| formula | system | functional | remark | result |
|---|---|---|---|---|
| reduced-density amorphous InGaZnO4 (ρ = 5.53 g cm⁻³) | O atom (of a hydroxyl; neighbours In at 2.10 Å (which has 5 O), In at 2.10 Å (6 O); H at 0.990 Å; 0.99 Å from the defect) at interstitial H (charge +1; as a hydroxyl; nearest metals Ga at 2.5 Å, In at 2.7 Å, In at 2.7 Å, In at 2.8 Å and Zn at 3.1 Å), 1 eV broadening applied, energy calibrant: measured ZnO peak | r2SCAN with a full core hole | such values missed their lab check; a learned potential made the glass | O K-edge absorption threshold (taken at a cross-section of 0.25 Mb) 533.06 eV; normalized first moment of the O K-edge XAS spectrum over 528–548 eV 539.49 eV; energy of the 1st of 2 peaks in the oxygen K-edge X-ray absorption spectrum 534.3 eV; energy position of oxygen K-edge XANES peak 2 of 2 539.1 eV |
| a-InGaZnO (In:Ga:Zn = 5:1:6) | O atom (neighbours Ga at 1.85 Å (which has 4 O), Zn at 2.03 Å (4 O), In at 2.13 Å (5 O); 3.26 Å from the defect) at an O vacancy (charge +2; the missing O was bonded to 3 In; nearest metals In at 2.3 Å, In at 2.5 Å, In at 3.0 Å, In at 3.2 Å and In at 3.3 Å), 1 eV broadening applied, energy calibrant: measured ZnO peak | LAK with a full core hole on r2SCAN geometries | such values missed their lab check; a learned potential made the glass; includes a lasting rearrangement of the glass | O K-edge absorption threshold (taken at a cross-section of 0.25 Mb) 531.59 eV; normalized first moment of the O K-edge XAS spectrum over 528–548 eV 538.08 eV; energy of the 1st of 2 peaks in the oxygen K-edge X-ray absorption spectrum 533.8 eV; energy position of oxygen K-edge XANES peak 2 of 2 537.5 eV |
| amorphous In-Ga oxide (In:Ga = 3:1) | O atom (neighbours Ga at 1.88 Å (which has 4 O), In at 2.16 Å (6 O), In at 2.25 Å (5 O), In at 2.25 Å (6 O)), defect-free, quenched sample 3, 1 eV broadening, energy scale calibrated to ZnO's measured peak | r2SCAN with a full core hole | such values missed their lab check; a learned potential made the glass | O K-edge absorption threshold (taken at a cross-section of 0.25 Mb) 532.11 eV; normalized first moment of the O K-edge XAS spectrum over 528–548 eV 538.61 eV; energy of the 1st of 3 peaks in the oxygen K-edge X-ray absorption spectrum 536.1 eV; energy position of oxygen K-edge XANES peak 2 of 3 538.5 eV; hν at O K-edge XAS peak 3 of 3 547.1 eV |
| a-InGaZnO (In:Ga:Zn = 2:1:1) | O atom (of a hydroxyl; neighbours Zn at 1.97 Å (which has 4 O), Zn at 2.02 Å (4 O), In at 2.24 Å (6 O); H at 1.006 Å; 1.01 Å from the defect) at interstitial H (charge +1; as a hydroxyl; nearest metals Zn at 2.2 Å, Ga at 2.4 Å, Zn at 2.4 Å, In at 2.6 Å and In at 2.8 Å), 1 eV broadening applied, energy calibrant: measured ZnO peak | r2SCAN with half a core hole | such values missed their lab check; a learned potential made the glass | O K-edge absorption threshold (taken at a cross-section of 0.25 Mb) 534.08 eV; normalized first moment of the O K-edge XAS spectrum over 528–548 eV 540.15 eV; O K-edge XAS peak position (only peak) 540.2 eV |
| a-InGaZnO (In:Ga:Zn = 2:1:2) | O atom (neighbours Ga at 1.81 Å (which has 4 O), Ga at 1.88 Å (5 O), Zn at 1.93 Å (5 O)), quenched, defect-free, sample ID 3, 1 eV broadening applied, energy calibrant: measured ZnO peak | r2SCAN with a full core hole | such values missed their lab check; a learned potential made the glass | O K-edge absorption threshold (taken at a cross-section of 0.25 Mb) 532.66 eV; normalized first moment of the O K-edge XAS spectrum over 528–548 eV 539.25 eV; energy of the 1st of 3 peaks in the oxygen K-edge X-ray absorption spectrum 534.5 eV; energy position of oxygen K-edge XANES peak 2 of 3 540.0 eV; hν at O K-edge XAS peak 3 of 3 546.1 eV |
| a-InGaZnO (In:Ga:Zn = 1:3:2) | O atom (neighbours Ga at 1.82 Å (which has 4 O), Zn at 1.98 Å (5 O), In at 2.05 Å (5 O)), quenched, defect-free, sample ID 3, 1 eV broadening applied, energy calibrant: measured ZnO peak | r2SCAN with a full core hole | such values missed their lab check; a learned potential made the glass | O K-edge absorption threshold (taken at a cross-section of 0.25 Mb) 532.09 eV; normalized first moment of the O K-edge XAS spectrum over 528–548 eV 538.63 eV; energy of the 1st of 4 peaks in the oxygen K-edge X-ray absorption spectrum 535.5 eV; energy position of oxygen K-edge XANES peak 2 of 4 537.8 eV; hν at O K-edge XAS peak 3 of 4 543.2 eV; energy of the 4th of 4 peaks in the oxygen K-edge X-ray absorption spectrum 547.1 eV |
| In-Ga-O in the amorphous phase (In:Ga at. ratio 1:1) | O atom (neighbours Ga at 1.88 Å (which has 5 O), Ga at 2.05 Å (5 O), In at 2.10 Å (5 O), In at 2.37 Å (6 O)), quenched, defect-free, sample ID 3, 1 eV broadening applied, energy calibrant: measured ZnO peak | r2SCAN with a full core hole | such values missed their lab check; a learned potential made the glass | O K-edge absorption threshold (taken at a cross-section of 0.25 Mb) 532.23 eV; normalized first moment of the O K-edge XAS spectrum over 528–548 eV 538.93 eV; energy of the 1st of 4 peaks in the oxygen K-edge X-ray absorption spectrum 534.8 eV; energy position of oxygen K-edge XANES peak 2 of 4 536.6 eV; hν at O K-edge XAS peak 3 of 4 539.8 eV; energy of the 4th of 4 peaks in the oxygen K-edge X-ray absorption spectrum 546.8 eV |
| a-InGaZnO (In:Ga:Zn = 1:2:1) | O atom (neighbours Ga at 1.84 Å (which has 5 O), Ga at 1.87 Å (5 O), In at 2.08 Å (5 O)), quenched, defect-free, sample ID 3, 1 eV broadening applied, energy calibrant: measured ZnO peak | LAK with a full core hole on r2SCAN geometries | such values missed their lab check; a learned potential made the glass | O K-edge absorption threshold (taken at a cross-section of 0.25 Mb) 532.37 eV; normalized first moment of the O K-edge XAS spectrum over 528–548 eV 538.95 eV; energy of the 1st of 3 peaks in the oxygen K-edge X-ray absorption spectrum 534.1 eV; energy position of oxygen K-edge XANES peak 2 of 3 538.2 eV; hν at O K-edge XAS peak 3 of 3 540.4 eV |